First-principles data

WC predicts that cadmium mercury sulfide (Cd$_{5}$HgS$_{6}$) (P3m1) has a hole mass (harmonic mean over directions) of 0.256 m_e.